Simulation summary

Compound; Space group; Theory; Result
Mg3Pd6Cu; No. 11; r2SCAN; energy of formation -0.51 eV/atom
La3CoAl2O9; No. 164; r2SCAN+U; bulk modulus 214 GPa
PbMnInBr5; No. 15; r2SCAN+U+rVV10; distance to the next valence band of its spin 0.04 eV
LaNiCu11; No. 12; r2SCAN; "unscreened plasma energy of free electrons 4.19 eV; least unscreened plasma energy over polarisations 3.40 eV; lowest plasmon 8.54 eV; plasmonic quality −ε1/ε2 at 633 nm 0.58; sunlight absorbed by an opaque piece 32 %; daylight through a 10 nm film 26 %"
Tl2CaMnI6; No. 146; r2SCAN+U+rVV10; "energy above hull 61 meV/atom; density 5.33 g/cm³; formation energy with spin-orbit coupling -0.998 eV/atom"
LaMn3Si2; No. 12; r2SCAN; resistivity times mean free path along worst axis 44.9 ×10⁻¹⁶ Ω m²
Sr3Ga2Si4; C2/m; r2SCAN; "electrons per atom (filled shells, Ga 4s) 1.1; band centre from the Fermi level (filled shells, Ga 4s) -7.15 eV; electrons per atom (filled shells, Ga 4p) 2.3; band centre from the Fermi level (filled shells, Ga 4p) -3.94 eV; electrons per atom (filled shells, Si 3p) 3.4; band centre from the Fermi level (filled shells, Si 3p) -2.68 eV"
Ba2NiPtN; No. 123; r2SCAN; energy of formation -0.64 eV/atom